DFT results

intermediate of the gas-phase abstraction RhCl3 + CH3 → RhCl2 + CH3Cl, doublet, with both the old and the new bonds
functional: ωB97X-D3(BJ)
Hirshfeld charge of the first reactant fragment: -0.17 e
total spin population on the atoms of the first reactant: 1.00

reactant complex of the gas-phase reaction Al(CH3)3 + cyclo[NHSiH2NHSiH2] → Al(cyclo[NSiH2NHSiH2])(CH3)2 + CH4, singlet; second reactant: a molecular model of a silazane ring of two Si; surface modeled: silicon nitride
functional: ωB97X-D3(BJ)
Hirshfeld charge of the first reactant fragment: -0.29 e